DFT results

| crystal | symmetry | functional | remark | result |
|---|---|---|---|---|
| cubic RuPtGa₂ | Fm-3m, cubic | LAK | doubtful | mean Fermi velocity 4.472 10⁵ m/s |
| MgLaY | I4mm | r2SCAN meta-GGA | - | mean Fermi velocity 2.057 10⁵ m/s; Drude plasma energy (mean over directions) 2.392 eV; Drude plasma energy (in the basal plane) 2.712 eV; Drude plasma energy (along c) 1.567 eV; resistivity times mean free path, ρλ (mean over directions) 20.25 10⁻¹⁶ Ω m²; resistivity times mean free path, ρλ (in the basal plane) 16.05 10⁻¹⁶ Ω m² |
| ZnAg | P4/nmm | DFT-LDA | doubtful | mean Fermi velocity 12.07 10⁵ m/s |
| orthorhombic Nb₃In | Cmmm, orthorhombic | DFT-LDA | doubtful | mean Fermi velocity 4.316 10⁵ m/s |